Compound & System & Functional & O–H distance of the newly created bond at the product geometry [Å] \\
\hline
OH-terminated α-quartz SiO$_{2}$(0001) (geminal silanols, 9.7 OH/nm²) & etch step (*O)SiCl3 + HCl(g) + H2O(g) → *OH + H2O(g) + SiCl4(g) (HCl breaking the last Si-O back bond, with H2O as the proton's relay; once the site has reacted with 1 HCl), 1.44 nm² cell & r2SCAN+rVV10 & 0.98 \\